beta-N₄Si₃, complex of a Si-on-N antisite defect and N-site O, lowest-energy configuration for each charge state; DD-r²SCAN (remark: not checked against measurements); lowest eigenvalue of the elastic dipole tensor in charge state 0 (positive for lattice expansion) 3.0 eV; intermediate eigenvalue of the elastic dipole tensor in charge state 0 (positive for lattice expansion) 22.1 eV; P1 in the 0 charge state (elastic dipole principal values ordered P1 ≥ P2 ≥ P3, positive for dilatation of the crystal) 28.7 eV